DFT results

In4NPAs2 (space group I-4) by TASK -> effective mass of electrons 0.04 m_0